With LDA, we obtain for Sn3S2Se3Te (Cm, #8) (remark: doubtful) a density of electronic states g(E) within roughly 0.2 eV on either side of the Fermi level of 0.121 states/eV per atom.
Calculations on SnCdS3 (R3m, #160) with PBE+D3(BJ) yield a density of electronic states g(E) within roughly 0.2 eV on either side of the Fermi level of 0.238 states/eV per atom.
With PBEsol, we obtain for the RuWO4 (010) surface (Cmmm, #65) (d_slab = 10.3 Å) a density of electronic states g(E) within roughly 0.2 eV on either side of the Fermi level of 0.437 states/eV per atom.
Calculations on the Ru2CrLi (110) surface (Fm-3m, #225) (d_slab = 10.3 Å) with LDA (remark: doubtful) yield a density of electronic states g(E) within roughly 0.2 eV on either side of the Fermi level of 0.986 states/eV per atom.